Q: What does r²SCAN give for Zr3NbN4 (Pm-3m, no. 221)?
A: The bulk modulus B0 is 276 GPa.